Calculated properties

| Formula | Symmetry | System | Functional | Remark | Result | lab value |
|---|---|---|---|---|---|---|
| La₃NTe | Cmcm, orthorhombic | - | r2SCAN+rVV10 | - | cell volume per atom 26.5 A^3/atom | - |
| BiNbTa₂ | P4/nmm, tetragonal | - | DFT-r2SCAN | - | mass density 12.78 g/cm³; energy above the convex hull of competing phases 18 meV per atom; atomization energy per atom 6.17 eV/atom; DOS(E_F) 0.80 per eV per atom | - |
| B₉₆CO₁₅ | R3m, rhombohedral | - | DFT-r2SCAN | - | cell volume per atom 7.3 A^3/atom | - |
| AgBa₂Si₃ (001) surface | Fddd, orthorhombic | - | DFT-r2SCAN | - | surface energy σ 0.89 J/m² | - |
| Sn₂CdMgAs₄ (101) surface | I-4, tetragonal | - | r2SCAN+rVV10 | may be polar | surface energy σ 0.84 J/m² | - |
| V5W4S | Amm2 | - | DFT-PBEsol | - | mass density 12.12 g/cm³; energy above the convex hull of competing phases 68 meV per atom; DOS(E_F) 0.69 per eV per atom | - |
| Zn₉CuNi₁₂RbSb₂ | P4mm, tetragonal | - | DFT-r2SCAN | - | modulus of rigidity 43 GPa; Young's modulus 111 GPa | - |
| LaO₂H₂F | P2₁/m, monoclinic | - | DFT-HSE06 | - | calculated band gap E_g 6.30 eV | - |
| Ga₄BeP₄Se | Pmn2₁, orthorhombic | - | DFT-r2SCAN | - | net spin moment 0.00 μB/atom | - |
| InZnSbTe | Pmn2₁, orthorhombic | - | r2SCAN+rVV10 | - | mass density 5.69 g/cm³; energy above the convex hull of competing phases 28 meV per atom; atomization energy per atom 2.75 eV/atom | - |
| beta-PbO | Pbcm | - | r2SCAN+rVV10 | - | mass density 9.64 g/cm³; energy above the convex hull of competing phases -193 meV per atom; atomization energy per atom 4.24 eV/atom | density 9.45 g/cm³ (yellow form), cohesive energy 3.4134 eV per atom (yellow, 0 K) |
| Al₂PtNi (211) surface | Fm-3m, cubic | spin-restricted | DFT-r2SCAN | - | surface energy σ 1.72 J/m² | - |
| Al₃CuAs₂Se₂ | P-4m2, tetragonal | - | DFT-r2SCAN | - | formation enthalpy -0.68 eV/atom | - |
| TcGa₇Si₈O₂₈ | P1, triclinic | - | DFT-HSE06 | - | calculated band gap E_g 3.23 eV | - |
| RaO | F-43m, cubic | - | r2SCAN+rVV10 | - | mass density 7.17 g/cm³; energy above the convex hull of competing phases 116 meV per atom; atomization energy per atom 4.75 eV/atom | - |
| Al₂Mg₂Te₂Se₃ | P-3m1, trigonal | - | r2SCAN+rVV10 | - | modulus of rigidity 20 GPa; Young's modulus 50 GPa | - |
| Ba2MnPd2 | P-3m1 | - | DFT-r2SCAN | - | site magnetic moment (max.) 4.16 Bohr magnetons; saturation magnetic polarisation J_s 0.00 T; magnitude of the spin polarization at the Fermi level 0.00 %; ferromagnetic stabilization energy relative to the lowest competing magnetic order -80 meV per magnetic atom | - |
| Fe2Co | P4/mmm | - | DFT-r2SCAN | - | formation enthalpy -0.17 eV/atom | - |
| Pd₇Sc | Cmmm, orthorhombic | - | DFT-r2SCAN | - | net spin moment 0.00 μB/atom | - |
| ordered MoTe₁.₅Se₀.₅ | P-6m2, hexagonal | - | DFT-HSE06 | - | calculated band gap E_g 0.52 eV | - |
| Sn₂Mg₂SrRb | P4/nmm, tetragonal | - | r2SCAN+rVV10 | - | cell volume per atom 32.2 A^3/atom | - |
| CoGa5O9 | P-3 | - | DFT-r2SCAN | - | modulus of rigidity 110 GPa; Young's modulus 285 GPa | - |
| CsCl-type WTa | - | - | DFT-r2SCAN | - | bulk elastic modulus 257 GPa | - |
| AlCa₂Li₃As₂Se₂ | P2/m, monoclinic | neutral Se vacancy, in the selenium-rich limit | r2SCAN+rVV10 | - | E_form 5.09 eV | - |